Simulation summary

| crystal | case | functional | remark | core-level Co 2p3/2 binding energy (from the Fermi level, calibrated to one measured line) [eV] |
|---|---|---|---|---|
| uncovered (0001) face of cobalt | Co atom (in C11H10Co2O5; bonded to 5 C, and to 2 Co of the surface) of the adsorbed product of the step CCTBA → CO* + C11H10Co2O5* (CCTBA dissociates at its Co-C bond), at a coverage of 1.19/nm² | r2SCAN ΔSCF on r2SCAN+rVV10 geometries | its lab check passed, but had no case like this; its calibration, in a metal, may not carry over; the product may have lower forms; less sure for a transition metal in a compound | 779.08 |